Calculated properties

LuBrI2 (P21/m, #11)
functional: vdW-DF2
volume: 39.8 Å³ per atom

AlBP2 (Pmn21, #31), +2.4% uniaxial strain along [001]
functional: r2SCAN meta-GGA
energy relative to the unstrained cell: 6.093 meV/atom
uniaxial stress, positive in tension: 5.193 GPa

Ru3AgNi2 (P3m1, #156)
functional: HSE06 hybrid DFT
remark: doubtful
elastic constant C44: 13.19 GPa
Poisson's ratio (Hill average): 0.367
longitudinal speed of sound in a polycrystal: 5.042 km/s
transverse speed of sound in a polycrystal: 2.308 km/s
elastic Debye temperature: 324.9 K

CdAl2 (Fm-3m, #225)
functional: HSE12+SOC
volume: 21.2 Å³ per atom